Simulation summary

CaFeSi2O6 (C2/c) by PBE+U => compression modulus 95 GPa; vs lab value: bulk modulus = 117 GPa (hedenbergite, single crystal, 298 K, X-ray diffraction)